Simulation summary

formula; space group; case; theory; remark; specific surface energy [J/m²]
orthorhombic silver gallium sulfide(010); -; film thickness 4.0 Å; DFT-HSE06; -; 0.3
YbCeSe3; Cmcm; (110) surface, 11.4 Å film; PET-OMat-S (machine-learned potential); -; 0.7
orthorhombic calcium zirconate(001); #62; film thickness 8.3 Å; DFT-HSE06; -; 1.3
Au2SnBi(100); #59; film thickness 8.8 Å; DFT-HSE06; doubtful: it includes the strain energy of another functional's geometry; 0.6
Sr2Au3Al6(10-10); #189; film thickness 6.9 Å; DFT-r2SCAN; -; 1.0
YRuSn2(001); #63; film thickness 7.4 Å; DFT-r2SCAN; -; 1.2
CN; Pnnm; (010) surface, 13.2 Å film; r²SCAN+D3(BJ); doubtful: it includes the strain energy of another functional's geometry; 2.5
corundum-type gallium oxide(0001); -; film thickness 6.7 Å; DFT-PBEsol; -; 1.0